First-principles data

baddeleyite-type HfO2, H_i, defect charge of +1 by r²SCAN -> minimum hydrogen–hafnium separation r_min 2.34 angstrom, H–Hf stretching force constant for the nearest Hf atom 2.7 eV/Å², H–O distance (4th nearest O atom) 2.48 angstrom, k_stretch(H–O) for the 4th nearest O -0.6 eV/Å²